Calculated properties

At the r2SCAN+rVV10//rev-vdW-DF2 level, CHC on CH3C/Ir(111) at a precoverage of 4.8 CH3C/nm² (lateral cell area: 1.03 nm²) (remark: the same calculation in rev-vdW-DF2 missed its lab check on clean surfaces) shows a formation energy (against CH4(g) and H2(g)) of 3.13 eV and a change in adsorption energy from the clean surface (positive if weaker) of 0.52 eV. At the RPBE//rev-vdW-DF2 level, CH3C(CH)O(ads) on Ni(111) (remark: the same calculation in rev-vdW-DF2 missed its lab check) shows a formation energy (against CH4(g), H2O(g) and H2(g)) of 3.95 eV. At the RPBE//rev-vdW-DF2 level, incoming O atom adsorbed on Mo(110) with 8.9 C per nm² already on the surface (lateral cell area: 1.12 nm²) (remark: the same calculation in rev-vdW-DF2 missed its lab check on clean surfaces; the surface itself rearranges; the layer has a lower arrangement that the search missed; may include a further rebuilding of the surface) shows a formation energy (against H2O(g) and H2(g)) of -1.69 eV and a change in adsorption energy from the clean surface (positive if weaker) of -0.29 eV. At the optB88-vdW//rev-vdW-DF2 level, CH2CCHCCH2/ScSi(010) (Sc/Si-terminated, axis convention c < a < b) (remark: the same calculation in rev-vdW-DF2 missed its lab check) shows a formation energy (against CH4(g) and H2(g)) of 5.19 eV. According to rev-vdW-DF2, SiClI adsorbed on the Si-terminated NbSi2(10-12) surface (remark: this method missed its lab check; some starts fell apart, so it may be short-lived) has a formation energy (against HCl(g), SiH4(g), HI(g) and H2(g)) of -2.37 eV. At the r²SCAN level, an O vacancy holding one H in amorphous Ga2O3 (mean over sites, Fermi level at the conduction band minimum, against ½O2 and ½H2) (remark: a learned potential made the glass; not checked against measurements) shows a formation energy (charge +1) of 4.13 eV and a formation energy (charge -1) of 4.71 eV. According to HISS, one F atom replacing one O atom in amorphous In-Ga-Zn oxide (In:Ga:Zn atomic ratio 4:2:3) (site: O, original neighbors: Zn 1.92 Å, Zn 1.99 Å, Zn 2.00 Å, In 2.17 Å, Fermi level: CBM, reference states: ½F2 and ½O2) (remark: a learned potential made the glass; not checked against measurements; one site in one model; includes a lasting rearrangement of the glass) has a formation energy (charge -1) of 0.12 eV. According to HISS, one N atom replacing one O atom in amorphous In-Ga-Zn oxide (In:Ga:Zn atomic ratio 2:3:1) (for EF at the conduction band minimum and ½N2 and ½O2 reservoirs, at the oxygen site formerly bound to gallium at 1.86 and 2.06 Å and indium at 2.20 and 2.23 Å) (remark: a learned potential made the glass; not checked against measurements, and a related check on crystals missed; a single hole may be bound too weakly; one site in one model) has a formation energy (charge 0) of 5.01 eV. At the rev-vdW-DF2 level, Cp adsorbed on Si-terminated tetragonal MoSi2(112) (remark: this method missed its lab check; the surface itself rearranges) shows a formation energy (against CH4(g) and H2(g)) of 4.96 eV. According to DD-PBE0, F on O's site in amorphous In-Zn oxide (In:Zn = 5:1) (at an O site originally bonded to Zn at 2.04 Å, In at 2.27 Å, In at 2.32 Å, In at 2.43 Å, In at 2.53 Å, Fermi level at the conduction band minimum, against ½F2 and ½O2) (remark: a learned potential made the glass; not checked against measurements; one site in one model) has a formation energy (charge +1) of -1.48 eV and a formation energy (charge -1) of 0.29 eV. At the HSE06 (relaxed in HSE06) level, chlorine interstitial (Cl_i) in a-In-Ga-Zn-O with In:Ga:Zn = 1:3:2 (at a site where it rests at charge -1 as a chloride ion, with Cl bonded to Ga at 2.42 Å, In at 2.70 Å, Zn at 2.78 Å, Fermi level at the conduction band minimum, against ½Cl2) (remark: a learned potential made the glass; not checked against measurements; one site in one model) shows a formation energy (charge -1) of -1.03 eV. According to r²SCAN, oxygen interstitial (O_i) in a-In-Ga-Zn-O with In:Ga:Zn = 1:1:4 (at a site where it rests at charge 0 as a peroxide ion, with O bonded to Zn at 2.09 Å, Zn at 2.48 Å, In at 2.58 Å, and O bonded to Zn at 2.07 Å, In at 2.20 Å, In at 2.23 Å, Fermi level at the conduction band minimum, against ½O2) (remark: a learned potential made the glass; not checked against measurements, and a related check on crystals missed; a single hole may be bound too weakly; one site in one model) has a formation energy (charge -1) of 0.09 eV. According to RPBE//rev-vdW-DF2, surface-bound MoO2(NH3)Br on (001)-oriented, Mo/N-terminated beta-phase Mo2N (remark: the same calculation in rev-vdW-DF2 missed its lab check) has a formation energy (against Mo(s), HBr(g), NH3(g), H2O(g) and H2(g)) of -3.35 eV. According to HSE06, near-interfacial V_O in an amorphous Al2O3/InGaZn4O7 bilayer, both layers amorphous (z = 4.1 Å into a-Al2O3 (z = 0 at interface 1), bonding neighbors: 3 Al, EF = 0 at the a-InGaZn4O7 VBM, O2 molecules as chemical potential reference) (remark: one site in one model; not converged with the cell's size; not checked against measurements) has a formation energy (charge 0) of 5.73 eV. At the r²SCAN level, an O vacancy in amorphous In-Zn oxide (In:Zn = 1:3) (mean over sites, Fermi level at the conduction band minimum, against ½O2) (remark: a learned potential made the glass; not checked against measurements; some of its traps are shallow in r2SCAN, and may ionise in a larger cell) shows a formation energy (charge 0) of 3.58 eV. According to HSE06 (relaxed in HSE06), a substitutional nitrogen impurity (N_O) in an amorphous oxide of In and Ga in the atomic ratio 1:1 (relative to half a molecule each of N2 and O2, electron chemical potential at the CBM, O site originally bonded to In at 2.05, 2.06 and 2.09 Å) (remark: a learned potential made the glass; not checked against measurements, and a related check on crystals missed; one site in one model) has a formation energy (charge +1) of 4.97 eV, a formation energy (charge 0) of 4.64 eV and a formation energy (charge -1) of 4.18 eV. According to RPBE//rev-vdW-DF2, Rh(acac)(CO) adsorbed on Si-terminated MnP-type RhSi(011) (axes b < a < c) (acac: acetylacetonate) (remark: the same calculation in rev-vdW-DF2 missed its lab check) has a formation energy (against Rh(s), CH4(g), H2O(g) and H2(g)) of 7.14 eV. According to r2SCAN+rVV10//rev-vdW-DF2, Ta(CH3OH)(NH2) on N-terminated ε-TaN(10-11) (remark: the same calculation in rev-vdW-DF2 missed its lab check) has a formation energy (against Ta(s), CH4(g), H2O(g), NH3(g) and H2(g)) of -0.79 eV. According to rev-vdW-DF2, TaF2 adsorbed on the Si-terminated TaSi2(10-12) surface (remark: this method missed its lab check) has a formation energy (against Ta(s), HF(g) and H2(g)) of -2.71 eV. According to optB88-vdW//rev-vdW-DF2, IrCl(CO) adsorbed on IrAl(110) exposing both Al and Ir atoms (remark: the same calculation in rev-vdW-DF2 missed its lab check) has a formation energy (against Ir(s), CH4(g), H2O(g), HCl(g) and H2(g)) of 0.50 eV. According to rev-vdW-DF2, CHCHCHCHCHCO adsorbed on Rh(111) (remark: this method missed its lab check) has a formation energy (against CH4(g), H2O(g) and H2(g)) of 5.29 eV. At the RPBE on r2SCAN geometries level, a V_Zr^0 center in hexagonal zirconium (P6_3/mmc) (remark: not checked against measurements) shows a formation energy of 2.05 eV. At the r2SCAN+rVV10//rev-vdW-DF2 level, CH3C(O)CHC(CH2)O adsorbed on Cu(111) (remark: the same calculation in rev-vdW-DF2 missed its lab check) shows a formation energy (against CH4(g), H2O(g) and H2(g)) of 5.83 eV. According to RPBE//rev-vdW-DF2, Cu(CF3C(O)CC(CF3)O) adsorbed on Al-terminated θ-CuAl2(001) (remark: the same calculation in rev-vdW-DF2 missed its lab check) has a formation energy (against Cu(s), H2O(g), CH4(g), HF(g) and H2(g)) of 10.74 eV.